| Crystal | Space group | Theory | Formation energy from the elements [eV per atom] |
|---|---|---|---|
| Co1 Fe6 Pt1 | Pm3̄ | DFT (r2SCAN) | -0.10 |
| rubidium niobate (RbNbO₃) | R3m | DFT (r2SCAN) | -2.70 |
| Cu6 Sn1 Zn1 | P6̄m2 | DFT (r2SCAN) | 0.00 |
| Nb2 O5 Ta1 | R3̄m | DFT (r2SCAN) | -2.35 |
| Mo1 O7 Sb1 Y1 | P2₁/c | r²SCAN+rVV10 | -2.44 |
| Ge1 Si2 Te5 | P1̄ | r²SCAN+rVV10 | -0.01 |
| Ga1 Mo3 N5 | Cm | r²SCAN+rVV10 | -0.57 |
| La1 N1 O2 Tc1 | Pna2₁ | hybrid DFT (HSE06) | -1.98 |
| Ni2 S4 Si1 | Fd3̄m | DFT (r2SCAN) | -0.55 |
| K3 Nb2 O9 Os1 | P4/mmm | DFT (r2SCAN) | -2.33 |
| AgIn2AsTe2 | I-4m2 | r²SCAN+rVV10 | -0.33 |
| Mo1 Ni2 P3 Zn1 | P2₁/m | r²SCAN+rVV10 | -0.45 |
| C1 Mn1 N2 Th2 | Immm | DFT (r2SCAN) | -1.19 |
| C4 Sb1 Zr5 | R3̄m | DFT (r2SCAN) | -0.94 |
| CuHgO2 | I41/a | DFT (r2SCAN) | -0.54 |
| Al11 Cr1 Ti20 | P4/mmm | DFT (r2SCAN) | -0.31 |